{"formula": "CsPt2Se3", "sg": "R-3m", "case": "-1% biaxial strain in the (10-10) plane", "xc": "LDA", "c lattice constant [Å]": 20.28, "calculated density [g/cm³]": 7.910, "average nearest-neighbor distance [Å]": 2.607, "minimum first-shell coordination distance d_min of Se [Å]": 2.429, "d_max from Se to its first coordination shell [Å]": 2.512, "strain perpendicular to the (10-10) plane [%]": 0.641}